At the PET-MAD-S 1.6 (machine-learned potential) level, Rh2Sn3 (P63/mmc) shows a formation enthalpy of -0.40 eV atom⁻¹.

At the PET-OMat-S (machine-learned potential) level, Mg4In2AsPN8 (No. 6) shows a formation enthalpy of -0.56 eV atom⁻¹.